First-principles data

Crystal; System; Method; Remark; Initial-state In 1s binding-energy shift (relative to its element's mean in the defect-free film) [eV]; Initial-state In 1s binding-energy shift (relative to the same atom without the defect) [eV]
InGaZnO4 (amorphous); "In atom (bonded to 6 O; 2.67 Å from the defect) at interstitial H (charge -1; as a hydroxyl; nearest metals Zn at 2.4 Å, Zn at 2.4 Å, Zn at 2.5 Å, In at 2.7 Å and Ga at 2.8 Å)"; DFT-r2SCAN; "not checked against measurements; a learned potential made the glass; metals trap two of the electrons, and in HSE06 such forms are almost never as stable as charge +1; includes a lasting rearrangement of the glass; without the cell's charged background, about 0.2 eV higher per unit of positive charge; with the core hole its sign may differ"; -0.52; 0.04